When amorphous HfSiO4 with one added Rh atom (E_F − E_VBM = E_g/2) is calculated with HSE06 on r2SCAN geometries (remark: not checked against measurements; a learned potential made the glass), the lowest-energy charge state is 1 e. When amorphous Zn2SiO4 with one added Ru atom (E_F − E_VBM = E_g/2) is calculated with DD-PBE0 on r2SCAN geometries (remark: not checked against measurements; a learned potential made the glass), the lowest-energy charge state is 3 e. We ran HSE06 on r2SCAN geometries on O substituting for C at the 90° C-core basal Shockley partial in hexagonal SiC in No. 186 (4H polytype, Burgers vector 1/3⟨1-100⟩, line along ⟨11-20⟩, glide plane (0001), core structure: glide set, with the double-period reconstruction, one defect per 12.3 Å of line) (remark: not checked against measurements) and found that its equilibrium charge state q at the dislocation core for E_F = E_VBM + E_g/2 is 0.00 e, its equilibrium charge state q in the bulk for E_F = E_VBM + E_g/2 is 2 e, its (0/-1) transition level above the bulk valence band maximum for the defect at the dislocation core is 2.87 eV, its (+2/+1) transition level above the bulk valence band maximum for the defect in bulk material is 2.12 eV and its (+1/0) transition level above the bulk valence band maximum for the defect in bulk material is 2.33 eV. When an extra Ru atom in amorphous SiOₓ with x = 1.5 (Fermi level at mid-gap) is calculated with r2SCAN+rVV10 on r2SCAN geometries (remark: not checked against measurements; the glass is a bond-switching model), the lowest-energy charge state is 0.00 e. When amorphous SiO2 with one added V atom (E_F − E_VBM = E_g/2) is calculated with HSE06 on r2SCAN geometries (remark: not checked against measurements; a learned potential made the glass), the lowest-energy charge state is 2 e. We ran HSE06 on r2SCAN geometries on a single Na interstitial in bond-switching amorphous SiO2 of ordinary density (E_F − E_VBM = E_g/2) (remark: not checked against measurements; the glass is a bond-switching model) and found that its lowest-energy charge state is 1 e. We ran r²SCAN on an extra Ca atom in organosilicate glass (SiCOH) with one methyl group to three Si (Fermi level at mid-gap) (remark: not checked against measurements; the glass is a bond-switching model) and found that its lowest-energy charge state is 2 e. When an extra Al atom in amorphous SiBCN with 8% H (Fermi level at mid-gap) is calculated with HSE06 on r2SCAN geometries (remark: not checked against measurements; the glass is a bond-switching model; the guest binds to a flaw of the glass in some cells), the lowest-energy charge state is 1 e.